[rev-vdW-DF2] tetrakis(dimethylamino)titanium on the bare (111) face of Pd, 0.95 intact molecules per nm²: length of the shortest adsorbate-to-surface Ti-Pd bond = 2.78 angstrom